- AlZrMg14 (space group Amm2), Pb_Mg (site 5 of 7), 1 in every 28 substituted: r²SCAN+rVV10 density of states within about 0.4 eV of the Fermi level 0.447 states/eV per atom
- Nb4WCr3N4 (space group Amm2), neutral Nb vacancy (site 2 of 3), 24-atom cell: SCAN density of states within about 0.4 eV of the Fermi level 0.394 states/eV per atom
- Ni3PdCo4 (space group C2/m): GGA-PBEsol density of states within about 0.4 eV of the Fermi level 1.163 states/eV per atom, spin polarisation near the Fermi level -62.57 %, largest spin moment on one atom 1.741 μB
- CaCo6As4 (space group P-6m2), Pd substituting for Co (11-fold site), 1 in 18: HSE12s density of states within about 0.4 eV of the Fermi level 0.323 states/eV per atom
- PtRhMg6 (space group C2/m), Pt_Mg (q = 0) (4-fold site), 32-atom host supercell: WC density of states within about 0.4 eV of the Fermi level 0.348 states/eV per atom
- AlCo2Ta (space group Fm-3m), Y_Ta, 1 in every 8 substituted: r²SCAN density of states within about 0.4 eV of the Fermi level 0.278 states/eV per atom, spin polarisation near the Fermi level 91.06 %, net spin moment of the cell 14 μB, largest spin moment on one atom 1.124 μB
- Ag3FeF7 (space group Cmmm): GGA-PBEsol (remark: not the ground state) density of states within about 0.4 eV of the Fermi level 0.525 states/eV per atom, spin polarisation near the Fermi level 37.81 %, largest spin moment on one atom 3.806 μB
- In6Zr5Mg (space group P-1), v_Zr (q = 0) (next to 8 In, 1 Mg and 3 Zr), 24-atom host supercell: r²SCAN density of states within about 0.4 eV of the Fermi level 0.529 states/eV per atom
- TiMo5Pt2 (space group P-4m2), neutral Ti vacancy, 32-atom cell: HISS density of states within about 0.4 eV of the Fermi level 0.679 states/eV per atom
- Ta2Ba3O7 (space group I4/mmm), Y_Ta, 1 in every 4 substituted: r²SCAN density of states within about 0.4 eV of the Fermi level 0.250 states/eV per atom
- MnIrPt2 (space group P4/mmm), neutral Mn-on-Pt antisite, 32-atom cell: r²SCAN+rVV10 density of states within about 0.4 eV of the Fermi level 0.736 states/eV per atom, spin polarisation near the Fermi level 5.88 %, net spin moment of the cell 2.962 μB, largest spin moment on one atom 3.964 μB
- Pt2Ca (space group P63/mmc): GGA-PBEsol density of states within about 0.4 eV of the Fermi level 0.578 states/eV per atom